Ag2BeSiO4 (C222_1) was studied in HSE06 hybrid DFT, where its electron density-of-states effective mass (HSE06) equals 0.47 mₑ, its HSE06 Fermi surface complexity factor for electrons equals 1, its HSE06 electron effective mass along the lightest direction equals 0.37 mₑ, its effective mass m* of electrons along the axis of largest mass from the HSE06 hybrid functional equals 0.55 mₑ, its assured Nv*K* for electrons (HSE06) equals 1 and its assured HSE06 electron DOS effective mass equals 0.47 mₑ.